DFT results

Q: What does HSE06 on r2SCAN geometries give for the (111) ISF in InSb (indium antimonide) (F-43m) (ε$_∥$ = −2% (biaxial, in-plane, tension positive)) (remark: not checked against measurements)?
A: The fault energy per unit area is 25.7 mJ/m².

Q: What does LAK on r2SCAN geometries give for an O atom (bonded to 4 In; 3.00 Å from the defect) at an O vacancy holding one H (charge +1; as H on metal; the missing O was bonded to 3 In; nearest metals In at 1.9 Å, In at 2.2 Å, In at 2.8 Å, In at 3.3 Å and In at 3.6 Å) in a-InGaZnO (In:Ga:Zn = 10:1:1) (remark: such values missed their lab check; a learned potential made the glass)?
A: The C_Q(¹⁷O) is 1.84 MHz.

Task: estimate the PBEsol result for wurtzite AlN with Y on 16.7% of the cation sites ((0001) film at -2% biaxial strain, one quasi-random Al40Y8N48 cell, single domain) (remark: not checked against measurements).
Answer: piezoelectric coefficient e$_{33}$ 1.44 C m⁻², piezoelectric coefficient e$_{31}$ -0.84 C m⁻², piezoelectric coefficient e$_{15}$ -0.58 C m⁻² and e$_{31}$,eff of a substrate-clamped thin film -1.42 C m⁻²

Task: estimate the RPBE//rev-vdW-DF2 result for HCOOH adsorbed on the Mo(321) surface (remark: the same calculation in rev-vdW-DF2 missed its lab check on binding energies).
Answer: adsorption Gibbs free energy ΔG$_{ads}$(T, p) at T = 200 °C and p = 10 Pa, harmonic approximation 0.21 eV, adsorption Gibbs free energy ΔG$_{ads}$(T, p) at T = 300 °C and p = 10 Pa, harmonic approximation 0.47 eV and adsorption Gibbs free energy ΔG$_{ads}$(T, p) at T = 400 °C and p = 10 Pa, harmonic approximation 0.73 eV

Task: estimate the PBE0-D3(BJ)//ωB97X-D3(BJ) result for the gas-phase dissociative electron attachment e⁻ + SnF(dmamp) → Sn(dmamp) + F⁻ (dmamp: 1-dimethylamino-2-methyl-2-propoxo) (remark: not checked against measurements).
Answer: E$_{th}$ (thermochemical, 0 K) 2.10 eV

Q: What does HSE06-D3(BJ)//r2SCAN+rVV10 give for the reaction Mg(HCOO)2* + 2 H* (on O) → Mg vacancy holding 2 H + Mg(HCOO)2(g) at a top Mg atom (originally bonded to 5 O) on bare MgO(100) surface (1.41 nm² surface cell) (remark: not checked against measurements; a state may be metastable)?
A: The desorption energy (E$_{des}$) of the etch product is 3.41 eV.

Q: What does ωB97M-V/SMD//B3LYP-D4 give for the breaking of the Si–N bond of Si(NH$_2$)$_2$-NH by a water molecule with the aid of H$_3$PO$_4$ in aqueous medium (silicon nitride modeled as the ring cluster Si(NH$_2$)$_2$NH(SiH$_2$NH)$_2$) (microsolvated by 3 extra waters, 1 mol/L etchant, associative route) (remark: this method missed its lab check)?
A: The E$_{el}$(reactant complex) − E$_{el}$(separated reactants) is -82.7 kJ/mol, the relative electronic energy of TS1 (Si–O bond forming, separated reactants = 0) is -57.1 kJ/mol, the electronic energy of the first intermediate (adduct) relative to the separated reactants is -71.1 kJ/mol, the electronic energy of TS2 (2 H transfers) relative to the separated reactants is -69.5 kJ/mol, the ΔE$_{elec}$ of INT2 (adduct) vs. separated reactants is -133.5 kJ/mol and the ΔE$_{el}$ of the H-transfer transition state TS3 vs. separated reactants is -103.3 kJ/mol.

Task: estimate the HSE06 (partly with r2SCAN force constants) + T-matrix and Boltzmann transport result for magnesium incorporated on the boron sublattice in cubic boron phosphide (net charge -1 per defect, number density 1 x 10^20/cm^3, scattering by free charge carriers excluded) (remark: the same calculation in r2SCAN missed its lab check on dopants that give free carriers).
Answer: average inverse phonon lifetime due to defects at 1.5 THz 0.15 ns⁻¹, average inverse phonon lifetime due to defects at 2 THz 0.53 ns⁻¹, average inverse phonon lifetime due to defects at 3 THz 4.1 ns⁻¹, average inverse phonon lifetime due to defects at 4 THz 170 ns⁻¹, average inverse phonon lifetime due to defects at 6 THz 96 ns⁻¹ and average inverse phonon lifetime due to defects at 8 THz 160 ns⁻¹